DFT results

crystal	symmetry	theory	calculated min. direct gap [eV]
NaO4PTl2	No. 11	hybrid DFT (HSE06)	4.19
Hg3O4S3	No. 160	hybrid DFT (HSE06)	3.62